Calculations on the gas-phase dissociation BCl2(SMe)⁻ → BCl2⁻ + SMe with ωB97M-V//ωB97X-D3(BJ) (remark: not checked against measurements) yield a dissociation energy at 0 K of 3.14 eV.
With r2SCAN, we obtain for H interstitial in low-density amorphous InGaZnO4 (5.53 g/cm³) (EF = E_CBM, μ = ½E(H2)) (remark: a learned potential made the glass; the activation energy is too high, to judge by measurements) a standard deviation over samples of the lowest formation energy plus long-range migration barrier (charge +1) of 0.10 eV.
Calculations on bond cleavage in isolated W(CO)4(PF3)⁻ giving W(CO)4 + PF3⁻ with ωB97M-V//ωB97X-D3(BJ) (remark: not checked against measurements) yield a dissociation energy at 0 K of 4.38 eV.
Calculations on the gas-phase dissociative ionization e⁻ + MoO2Cl(OiPr) → MoO2(OiPr) + Cl⁺ + 2 e⁻ with ωB97M-V//ωB97X-D3(BJ) (remark: not checked against measurements) yield a thermochemical threshold energy at 0 K of 17.21 eV.
With CCSD(T)//ωB97X-D3(BJ), we obtain for the gas-phase ion-pair formation e⁻ + BH2(NEt2) → BH2⁻ + NEt2⁺ (rearranged) + e⁻ (remark: not checked against measurements; a ground state's spin is unsure) a thermochemical threshold energy at 0 K of 10.48 eV.
With r2SCAN, we obtain for tetragonal (P42/nmc) Hf0.75Zr0.25O2 with Sr on 6.25% of the cation sites and compensating vacancies on 3.12% of the O sites (stress-free, one quasi-random Hf23Zr7Sr2O62 cell) (remark: not checked against measurements; the tetragonal cell is distorted, and is tetragonal only on average) a mean optical permittivity of 4.68.
With r2SCAN, we obtain for a S(N) center in cubic boron nitride (in the q = +1 charge state) (remark: such values missed their lab check, which had only other elements) an initial-state B 1s binding-energy shift from the perfect crystal (mean over 4 atoms 1.8 Å from the defect's centre) of 0.74 eV.
Calculations on a Ni(In) center in bixbyite indium sesquioxide (S6 site of the In sublattice, net charge +1, 1x10^20 defects per cm^3, ignoring scattering by free electrons and holes) with HSE06 (partly with r2SCAN force constants) + T-matrix and Boltzmann transport (remark: the same calculation in r2SCAN missed its lab check on dopants that give free carriers; the change in the bonds probably reaches beyond the atoms calculated) yield a lattice thermal conductivity at 300 K (with only the defect's mass change) of 12.5 W/(m K).
With r2SCAN, we obtain for the O(i)–O(i) complex in cubic yttrium(III) oxide in No. 206 (in the q = -2 charge state) (remark: such values missed their lab check, which had only other elements) an initial-state Y 3d binding-energy shift from the perfect crystal (one atom 0.8 Å from the defect's centre) of -0.91 eV, an initial-state Y 3d binding-energy shift from the perfect crystal (one atom 3.4 Å from the defect's centre) of -0.37 eV, an initial-state Y 3d binding-energy shift from the perfect crystal (one atom 3.5 Å from the defect's centre) of -0.16 eV, an initial-state Y 3d binding-energy shift from the perfect crystal (one atom 3.7 Å from the defect's centre) of -0.59 eV, an initial-state Y 3d binding-energy shift from the perfect crystal (one atom 3.8 Å from the defect's centre) of -0.68 eV and an initial-state Y 3d binding-energy shift from the perfect crystal (one atom 4.1 Å from the defect's centre) of -0.62 eV.
Calculations on the gas-phase reaction AsH2(NiPr2) → AsH2(NHiPr) + propene with transition-state theory on ωB97M-V//PBE0-D3(BJ) (remark: not checked against measurements) yield a log10 of the high-pressure rate constant in s⁻¹ (200 °C) of -16.6, a log10 of the high-pressure rate constant in s⁻¹ (300 °C) of -11.4 and a log10 of the high-pressure rate constant in s⁻¹ (400 °C) of -7.7.
With r2SCAN, we obtain for the bcc Mo Σ13 (510)[001] symmetric tilt grain boundary containing Cl (one segregated atom for every 0.76 nm² of boundary) (remark: only its sign was checked against measurements) a Rice-Wang change in the work of separation per solute atom (negative if embrittling) (solute at its most stable site on either fracture surface) of -4.04 eV and a change in the work of separation per area (solute at its most stable site on either fracture surface) of -0.85 J/m².
With PBEsol, we obtain for the V(Si)–Sb(Si) complex in Si (elemental silicon) (ground-state configuration along the migration path) (remark: a rival form or path lies close; the same calculation in r2SCAN missed its lab check) a relaxation volume (charge -1, Fermi level at the valence band top) of -12.6 Å³ and a relaxation volume (charge -1, Fermi level at the conduction band bottom) of -9.6 Å³.
With r2SCAN-D4//ωB97X-D3(BJ), we obtain for the gas-phase dissociative electron attachment e⁻ + SiCpH3 → SiCpH2 + H⁻ (remark: not checked against measurements) a thermochemical threshold energy at 0 K of 3.00 eV.
Calculations on Re on Nb's site in Nb in Im-3m with r2SCAN yield a relaxation volume (216-site supercell) of -4.5 Å³, a distance from the defect atom to the nearest Nb atom of 2.80 Å and a Bader charge of the Re defect atom of -1.57 e.
Calculations on the ligand redistribution Pt(CH3)2(CO)2(g) + SiH2Cl2(g) → Pt(CH3)Cl(CO)2(g) + SiH2ClCH3(g) with ωB97M-V//ωB97X-D3(BJ) (remark: not checked against measurements) yield a reaction enthalpy at 298 K of -13.6 kJ/mol, a Gibbs energy of reaction at 100 °C and 1 bar of -15.1 kJ/mol, a Gibbs energy of reaction at 200 °C and 1 bar of -15.6 kJ/mol, a Gibbs energy of reaction at 300 °C and 1 bar of -16.1 kJ/mol and a Gibbs energy of reaction at 400 °C and 1 bar of -16.7 kJ/mol.
With r2SCAN+SOC + Boltzmann transport with a constant mean free path, we obtain for Hf3Si2 in No. 127 (crystal structure from r2SCAN) (remark: not checked against measurements) a transverse orbital magnetoresistance Δρ/ρ (averaged over three axes, with field times mean free path at 100 T nm) of 1.4 %, a transverse orbital magnetoresistance Δρ/ρ (averaged over three axes, with field times mean free path at 1000 T nm) of 38 %, a longitudinal orbital magnetoresistance Δρ/ρ (averaged over three axes, with field times mean free path at 100 T nm) of 0.45 % and a longitudinal orbital magnetoresistance Δρ/ρ (averaged over three axes, with field times mean free path at 1000 T nm) of 8.2 %.
Calculations on the Ca vacancy on Ca/Si-terminated CrB-type CaSi(001) (ideal cut) with r2SCAN + transition-state theory with r2SCAN vibrations (remark: this method missed its lab check on pure metals' adatoms; its lowest form is Si vacancy plus Si on Ca's site; may not be converged with the cell's size; this ideal face wouldn't be stable in equilibrium; uses lower magnetic states in which it wasn't relaxed) yield a log10 of the surface mass-transport diffusivity δD in cm³/s at 100 °C (along [100], stoichiometric crystal) of -46.5, a log10 of the surface mass-transport diffusivity δD in cm³/s at 300 °C (along [100], stoichiometric crystal) of -33.5 and a log10 of the surface mass-transport diffusivity δD in cm³/s at 400 °C (along [100], stoichiometric crystal) of -29.9.
Calculations on ZnO:F (P6_3mc, N_F = 5.9×10²⁰ cm⁻³, substitutional on 1.39% of the O sublattice) (periodically repeated neutral dopants, lattice constants fixed at the undoped r2SCAN values, no SOC) with LAK on r2SCAN geometries (remark: not checked against measurements) yield a dopant scattering potential for electrons (rms matrix element times cell volume, between states 0.40 Å⁻¹ apart and 0.54 eV from the band edge) of 80 eV Å³.
Calculations on gaseous Hf(MeCp) (name: (methylcyclopentadienyl)hafnium) with ωB97M-V//ωB97X-D3(BJ) (remark: a ground state's spin is unsure; more diffuse functions might bind the anion more) yield a change in the anion's energy on relaxing from the neutral's geometry of -0.03 eV.
With HSE06 on r2SCAN+rVV10 geometries, we obtain for a van der Waals heterostructure of monolayer BN on polar monolayer Al2Se3 (α-In2Se3 structure) (√7×√7 on √3×√3 cells, rotated by 11°, the polar layer strained to fit, the polar layer's dipole away from BN, which lies on its sixfold side) (remark: not checked against measurements) a valence band offset (BN's edge minus the polar layer's) of 0.525 eV and a valence band edge of BN relative to the vacuum below the polar layer of -4.837 eV.
Calculations on gaseous RuBr4⁺ (doublet, cation of: ruthenium tetrabromide) with PBE0-D3(BJ)//ωB97X-D3(BJ) yield an electronic energy of the quartet relative to the doublet of 0.22 eV.
With r2SCAN+rVV10, we obtain for rock salt AlN with Ca on 12.5% of the cation sites and Ge on 12.5% of the cation sites (stress-free, one quasi-random Al36Ca6Ge6N48 cell) an effective coordination number of N of 5.5 and a mean bond length of N of 2.058 Å.
With DD-RSH-CAM, we obtain for a Sc(Mg) center in ZnMgO2 in No. 26 (alloy with ordered site occupancies) a distance from the Sc atom to its nearest neighbour, O (charge +1) of 1.98 Å and a displacement of the Sc atom from the lattice site (charge +1) of 0.04 Å.
Calculations on the CoSi(100) slab with one B atom substituted at the Si site 0.6 Å below its Co/Si-terminated surface with RPBE on rescaled rev-vdW-DF2 geometries (remark: the same calculation in rev-vdW-DF2 missed its lab check on pure metals) yield a segregation energy (from the like site 4.4 Å deep, negative if this site is favored) of 0.16 eV.
Calculations on the reaction Al(CH3CH(CH2)CH3)(iPr-amd)* → Al(CH3CH(CH2)CH3)* + iPr-amd* on Al/Ni-terminated NiAl(110) (iPr-amd: N,N'-diisopropylacetamidinate) with RPBE//rev-vdW-DF2 (remark: the saddle has no imaginary mode on a rigid slab; DFT didn't follow the whole path) yield an activation barrier from the adsorbed reactant of 0.86 eV.
Calculations on hafnium replacing gold at the intrinsic stacking fault on the (111) plane in Au (gold) in No. 225 with r2SCAN (VASP) (remark: this method missed its lab check) yield a change in the fault energy per 1% of sites (estimated for a dilute random solution) of 2.6 mJ/m².
Calculations on the reaction HfCp2Cl2 → C10H9Cl2Hf* + H* (by C-H scission; HfCp2Cl2 = dichlorobis(cyclopentadienyl)hafnium) at a full inhibitor layer of acetic acid (bound by AcOH → C2H3O2* + ½ H2; 7.6 per nm²) on clean Ru(0001) surface (surface cell area 1.57 nm², p = 10 Pa) with transition-state theory on optB88-vdW//r2SCAN+rVV10 (remark: not checked against measurements; a surface atom is drawn up, over an unknown barrier; from a constrained structure, not a true saddle; with estimated vibrations) yield a log10 of the rate constant of the reaction from the adsorbed state in s⁻¹ (250 °C) of -41.9.
Calculations on a F(O) center in rutile stannic oxide in No. 136 (lowest formation energy configuration for each q) with HSE06 (remark: not checked against measurements) yield a relaxation volume (charge +1, Fermi level at the valence band top) of 0.8 Å³, a relaxation volume (charge +1, Fermi level at the conduction band bottom) of 9.6 Å³, a slope of the formation energy with tensile biaxial strain in the (001) plane (charge +1, Fermi level at the valence band top) of 1 meV/% and a slope of the formation energy with tensile strain under uniaxial stress along [100] (charge +1, Fermi level at the valence band top) of 0 meV/%.
Calculations on diffusion of B in bulk bcc W with PBEsol (remark: the same calculation in r2SCAN missed its lab check) yield an activation energy including any defect formation of 1.60 eV.
With r2SCAN, we obtain for the O(i)–F(i) complex in Ge (germanium) (lowest formation energy configuration for each q) a lowest principal value of the elastic dipole (positive if it expands the crystal) (charge -1, Fermi level at the valence band top) of 2.9 eV, a middle principal value of the elastic dipole (positive if it expands the crystal) (charge -1, Fermi level at the valence band top) of 4.0 eV and a highest principal value of the elastic dipole (positive if it expands the crystal) (charge -1, Fermi level at the valence band top) of 15.6 eV.
With ωB97M-V/SMD//B3LYP-D4 with no outer waters, we obtain for [Ni(NH2O)(H2O)5]+ in aqueous media (octahedral, triplet, ligand bound by 1 amine N; ligand, in any protonation state: hydroxylamine) a Wiberg bond order from Ni to the ligand's amine N of 0.27, a lowest Wiberg bond order from Ni to water of 0.15 and a highest Wiberg bond order from Ni to water of 0.16.
With RPBE//rev-vdW-DF2, we obtain for the reaction of adsorbed AlH(CH3)2I with adsorbed TiI3 to give adsorbed Ti(CH3)I3 and adsorbed AlH(CH3)I on Al-terminated γ-TiAl(110) (remark: this method puts whole depositions too far uphill; an adsorbate has partly split) a reaction energy (each species adsorbed separately) of -0.42 eV.